Computed values

[HSE06 on r2SCAN geometries] InGaZnO4 (amorphous, low density, 4.75 g/cm³), O atom (bonded to 1 In and 3 Zn at 1.98 to 2.14 Å), defect-free, quenched sample 8 (remark: such values missed their lab check; a learned potential made the glass): ¹⁷O NMR quadrupolar coupling parameter C_Q = 3.37 MHz